Calculated properties

crystal; space group; method; result
Mg₂MnPd₈; C2/m; r²SCAN; "mean Bader basin volume (Mg) 5.4 Å³; mean Bader basin volume (Mn) 11.1 Å³; mean Bader basin volume (Pd) 18.1 Å³"
Hg₂Ga₂I₇; P1; r²SCAN+rVV10; "mean Bader basin volume (Hg) 33.1 Å³; mean Bader basin volume (Ga) 15.2 Å³; mean Bader basin volume (I) 46.8 Å³"
Zr₂Ir₅Al; Pbam; r²SCAN; "mean Bader basin volume (Zr) 11.1 Å³; mean Bader basin volume (Ir) 19.4 Å³; mean Bader basin volume (Al) 5.5 Å³"
Zr₆ZnIn; P4/mmm; r²SCAN; "mean Bader basin volume (Zr) 19.9 Å³; mean Bader basin volume (Zn) 23.1 Å³; mean Bader basin volume (In) 28.3 Å³"
Sc2Ru2C3; C2/m; r²SCAN; "mean Bader basin volume (Sc) 10.2 Å³; mean Bader basin volume (Ru) 16.6 Å³; mean Bader basin volume (C) 11.4 Å³"
C₁₀H₉Cl₃IO₄S₄; P1̄; r²SCAN+rVV10; "mean Bader basin volume (C) 9.6 Å³; mean Bader basin volume (H) 5.9 Å³; mean Bader basin volume (O) 16.6 Å³; mean Bader basin volume (S) 23.5 Å³; mean Bader basin volume (I) 43.8 Å³; mean Bader basin volume (Cl) 21.2 Å³"
Y₂Si₉B₃₆C; Cm; r²SCAN; "mean Bader basin volume (Y) 13.8 Å³; mean Bader basin volume (Si) 13.0 Å³; mean Bader basin volume (B) 9.1 Å³; mean Bader basin volume (C) 14.6 Å³"
HfTi₃In₄; Pmma; r²SCAN; "mean Bader basin volume (Hf) 18.5 Å³; mean Bader basin volume (Ti) 14.2 Å³; mean Bader basin volume (In) 24.5 Å³"
La₂InGe₂; Pbam; r²SCAN; "mean Bader basin volume (La) 24.4 Å³; mean Bader basin volume (In) 32.6 Å³; mean Bader basin volume (Ge) 25.8 Å³"
stannite Cu2HgGeTe4; I-42m; r²SCAN+rVV10; "mean Bader basin volume (Cu) 16.9 Å³; mean Bader basin volume (Hg) 28.7 Å³; mean Bader basin volume (Ge) 21.3 Å³; mean Bader basin volume (Te) 35.4 Å³"
CsCuHfTeSe₂; P2₁/m; r²SCAN+rVV10; "mean Bader basin volume (Cs) 37.2 Å³; mean Bader basin volume (Cu) 14.3 Å³; mean Bader basin volume (Hf) 13.7 Å³; mean Bader basin volume (Te) 40.5 Å³; mean Bader basin volume (Se) 31.4 Å³"
Au₇Zn₃Ga; C2/m; r²SCAN; "mean Bader basin volume (Au) 20.8 Å³; mean Bader basin volume (Zn) 11.4 Å³; mean Bader basin volume (Ga) 13.1 Å³"
LaPd₉Sn₂; P4/mmm; r²SCAN; "mean Bader basin volume (La) 17.9 Å³; mean Bader basin volume (Pd) 17.0 Å³; mean Bader basin volume (Sn) 15.7 Å³"
MgZr₄InN₂; P6̄m2; r²SCAN; "mean Bader basin volume (Mg) 10.7 Å³; mean Bader basin volume (Zr) 18.6 Å³; mean Bader basin volume (In) 27.6 Å³; mean Bader basin volume (N) 12.6 Å³"
PbInSnBr₅; C2/c; r²SCAN+rVV10; "mean Bader basin volume (Pb) 25.8 Å³; mean Bader basin volume (In) 33.5 Å³; mean Bader basin volume (Sn) 25.1 Å³; mean Bader basin volume (Br) 38.9 Å³"
KCuPuCl6; P-1; r²SCAN+U+rVV10; "mean Bader basin volume (K) 21.5 Å³; mean Bader basin volume (Cu) 11.9 Å³; mean Bader basin volume (Pu) 18.6 Å³; mean Bader basin volume (Cl) 32.8 Å³"